DFT results

Crystal, Space group, Theory, Remark, Result
TiO2, Cmcm, DFT-r2SCAN, -, formation energy with respect to competing phases 8 meV/atom
Li3Ti3V5Co8Ge8, R3m, DFT-r2SCAN, -, formation energy with respect to competing phases 11 meV/atom
Li2PbGeTe4, I-42m, r²SCAN+rVV10, with spin-orbit coupling, formation energy with respect to competing phases 41 meV/atom
KW5ReAsTe7, P1, DFT-r2SCAN, -, formation energy with respect to competing phases 93 meV/atom; E_coh 4.63 eV atom⁻¹; density of states at the Fermi level 0.39 per eV per atom
Mg2IrCu3, P6_3/mmc, DFT-r2SCAN, with spin-orbit coupling, formation energy with respect to competing phases 42 meV/atom
Rb3La2AuS4, R-3m, DFT-r2SCAN, with spin-orbit coupling, formation energy with respect to competing phases 31 meV/atom
TaVO5, P2_1/c, r²SCAN+U+rVV10, -, formation energy with respect to competing phases 37 meV/atom
Sr10O4(AsO3)3(AsO4), P1, DFT-HSE06, -, formation energy with respect to competing phases 34 meV/atom
Cs2RuIr3SiAs3, P1, DFT-r2SCAN, with spin-orbit coupling, formation energy with respect to competing phases 43 meV/atom
Cu(HSO4)2, P2_1/c, r²SCAN+U+rVV10, -, formation energy with respect to competing phases 15 meV/atom
Ni8GaAl, R-3m, DFT-r2SCAN, -, formation energy with respect to competing phases 25 meV/atom; density of states at the Fermi level 0.83 per eV per atom
WAs2O7, P1, r²SCAN+U, -, formation energy with respect to competing phases 83 meV/atom
RuBe2H6, R-3, DFT-r2SCAN, -, formation energy with respect to competing phases 30 meV/atom
Ce2ZrO6, C2/c, DFT-r2SCAN, -, formation energy with respect to competing phases 35 meV/atom
MgCu3, R-3m, DFT-r2SCAN, -, formation energy with respect to competing phases 32 meV/atom; density of states at the Fermi level 0.32 per eV per atom
Nb14C6NTe7Se7, P3, r²SCAN+rVV10, -, formation energy with respect to competing phases 16 meV/atom; density of states at the Fermi level 0.20 per eV per atom
GdAl23TiSi5O48, Pm, DFT-r2SCAN, -, formation energy with respect to competing phases 78 meV/atom
CsHf20HTe8, Pmm2, r²SCAN+rVV10, with spin-orbit coupling, formation energy with respect to competing phases 51 meV/atom
Ta4Ir5Al, P2/m, DFT-r2SCAN, -, formation energy with respect to competing phases 59 meV/atom; density of states at the Fermi level 0.49 per eV per atom
TlBa22BiTh8S56, Cm, r²SCAN+rVV10, with spin-orbit coupling, formation energy with respect to competing phases 21 meV/atom
Ru2ZrAl, P4/mmm, DFT-r2SCAN, -, formation energy with respect to competing phases 2 meV/atom; density of states at the Fermi level 0.51 per eV per atom
Rb3Sc8S12, P2/m, DFT-r2SCAN, -, formation energy with respect to competing phases 28 meV/atom; density of states at the Fermi level 0.30 per eV per atom
Ti4GeN3, R-3m, DFT-r2SCAN, -, formation energy with respect to competing phases 51 meV/atom; density of states at the Fermi level 0.56 per eV per atom
Ca4Ni3V(P2O7)4, P1, r²SCAN+U, -, formation energy with respect to competing phases 11 meV/atom
Cs2Ba4Sc20Hf2Ge6N17, I4/mmm, DFT-r2SCAN, -, formation energy with respect to competing phases 95 meV/atom; density of states at the Fermi level 0.23 per eV per atom
OsTeSe, P213, r²SCAN+rVV10, -, formation energy with respect to competing phases 20 meV/atom
Cs6Pb5InBr18, P-1, r²SCAN+rVV10, -, formation energy with respect to competing phases 21 meV/atom
GdAg7Mn7InF48, P1, r²SCAN+U, -, formation energy with respect to competing phases 24 meV/atom
Li15Al16O32, R-3m, DFT-r2SCAN, -, formation energy with respect to competing phases 30 meV/atom; density of states at the Fermi level 0.20 per eV per atom
CsAuTeSe2, C2/m, r²SCAN+rVV10, -, formation energy with respect to competing phases 38 meV/atom
SrMgHf2O6, P4_2/nmc, DFT-r2SCAN, -, formation energy with respect to competing phases 60 meV/atom
Rb2TlAsO3, P213, DFT-r2SCAN, with spin-orbit coupling, formation energy with respect to competing phases 41 meV/atom